Calculated properties

GaN(10$\bar{1}$0) with each topmost Ga capped by one NH$_2$ and each topmost N by one H, etch step *Ga + *NH2 + HF(g) → *Ga-F + NH3(g) (HF turning NH2 into NH3; once the site has reacted with 1 HF), 0.99 nm² surface cell by r2SCAN+rVV10 (remark: the saddle covers only a later part of the step; the saddle may be that of another motion) → Ga-F distance at the transition state (a bond that the reaction forms) 5.36 Å, N-H distance at the transition state (a bond that the reaction forms) 1.48 Å, fluorine–hydrogen separation in the transition state for the bond that breaks 1.02 Å, transition-state N-Ga bond length, shorter of the two bonds broken 2.05 Å, transition-state N-Ga bond length, longer of the two bonds broken 3.80 Å